Calculated properties

| crystal | case | functional | remark | result |
|---|---|---|---|---|
| H-covered (2×2)-In$_{0.5}$Ga$_{0.5}$P(001) | band of the P-P stretch of PH2 bonded to P (one mode per cell) at the reacting site after the step PH3(g) + H* → PH2* + H2(g) (at a surface P atom; with one H on each dimer), in-plane cell area of 1.3 nm² | DFT-PBEsol | not checked against measurements; the product may have lower forms | out-of-plane IR intensity per cell 0.0 km/mol |
| F-43m GaSb containing 5.5×10²⁰ cm⁻³ of C_Sb defects (3.12% of Sb sites) | periodically repeated neutral impurity, at the pure host's r2SCAN+rVV10 lattice constants, SOC not included | LAK on r2SCAN geometries | not checked against measurements | Fermi energy below the valence band edge for jellium doping of the pure host to the same hole density 0.254 eV |